| compound | method | remark | ΔE$_f$ (ML 1) per atom vs. unstrained bulk metal, negative for wetting [eV] | energy change per atom on transferring metal from its unstrained bulk to monolayer 2 [eV] | energy change per atom on transferring metal from its unstrained bulk to monolayer 3 [eV] | energy per unit area to cover the bare substrate with one monolayer taken from the bulk metal [J m⁻²] | per-atom atomization energy of the first adsorbed monolayer, to free atoms and the bare substrate [eV] | overlayer-to-subsurface energy difference per atom, E$_{sub}$ − E$_{surf}$, for the first ML capped by one substrate layer [eV] |
|---|---|---|---|---|---|---|---|---|
| pseudomorphic Ru on Au(111) | RPBE | the same calculation in r2SCAN+rVV10 missed its lab check on wetting | 1.77 | -0.15 | 0.26 | 3.71 | 4.21 | -0.63 |